Ti4S5O (C2); PBEsol (remark: doubtful: the cell and its end members may not have kept one structure); Ti2O3–Ti2S3 mixing energy (Immm endmembers as reference) 97.28 meV per atom